First-principles data

- a-InGaZnO (In:Ga:Zn = 2:1:3), O atom (bonded to 1 In, 2 Ga and 1 Zn; 3.99 Å from the defect) at interstitial H (charge +1; as a hydroxyl; nearest metals Zn at 2.4 Å, In at 2.5 Å, Zn at 2.7 Å, In at 2.7 Å and Ga at 3.0 Å): LAK on r2SCAN geometries (remark: such values missed their lab check; a learned potential made the glass; includes a lasting rearrangement of the glass) ¹⁷O quadrupole coupling constant (C_Q) 2.80 MHz